DFT results

Task: estimate the LDA result for a gallium atom occupying an aluminum lattice site in Al2Sc9Zr (P4/mmm, tetragonal) (1 in 4).
Answer: density of states N(E) averaged over approximately EF ± 0.4 eV 1.346 states/eV per atom

Q: What does r²SCAN give for CuFe3Sc2 (P63/mmc, hexagonal)?
A: The density of states N(E) averaged over approximately EF ± 0.4 eV is 0.813 states/eV per atom, the spin polarization near the Fermi level is -46.46 % and the maximum site-projected spin moment is 2.586 μ_B.

Task: estimate the r²SCAN result for a cobalt atom occupying a nickel lattice site in HfNbNiSi2 (C2/m, monoclinic) (1 in 6).
Answer: density of states N(E) averaged over approximately EF ± 0.4 eV 0.510 states/eV per atom

Q: What does r2SCAN+rVV10 give for Ta4VCrC4 (R-3m)?
A: The density of states N(E) averaged over approximately EF ± 0.4 eV is 0.379 states/eV per atom, the spin polarization near the Fermi level is 19.27 % and the maximum site-projected spin moment is 2.120 μ_B.

Task: estimate the optB88-vdW result for neutral antimony on the gold site in AuInSb (F-43m, cubic) (48-atom cell).
Answer: density of states N(E) averaged over approximately EF ± 0.4 eV 0.496 states/eV per atom

Task: estimate the r2SCAN+rVV10 result for AuCu (Pmma, orthorhombic).
Answer: density of states N(E) averaged over approximately EF ± 0.4 eV 0.272 states/eV per atom

Q: What does PBEsol give for Mo4Ta3Ti (P4/mmm, tetragonal)?
A: The density of states N(E) averaged over approximately EF ± 0.4 eV is 0.976 states/eV per atom.

Q: What does HSE06 give for a scandium atom occupying a hafnium lattice site (site 1 of 2) in Hf2NbSi8Ti (Pm, monoclinic) (1 in 4)?
A: The density of states N(E) averaged over approximately EF ± 0.4 eV is 0.238 states/eV per atom.

Task: estimate the MS-B86bl result for a lutetium atom occupying an yttrium lattice site in Cu4Y (I4/mmm, tetragonal) (16.7% Lu).
Answer: density of states N(E) averaged over approximately EF ± 0.4 eV 0.442 states/eV per atom

Q: What does r²SCAN give for an indium atom occupying a magnesium lattice site in MgMoPt6 (P4/mmm, tetragonal) (1 in 4)?
A: The density of states N(E) averaged over approximately EF ± 0.4 eV is 0.665 states/eV per atom.

Q: What does LDA give for a scandium atom occupying a hafnium lattice site (10-fold site) in Hf3In4 (P4/mbm, tetragonal) (1 in 12)?
A: The density of states N(E) averaged over approximately EF ± 0.4 eV is 0.676 states/eV per atom.

Task: estimate the PBEsol result for Se substituting for O (site 3 of 3) in WPO5 (C2/c) (1 in 20).
Answer: density of states N(E) averaged over approximately EF ± 0.4 eV 0.414 states/eV per atom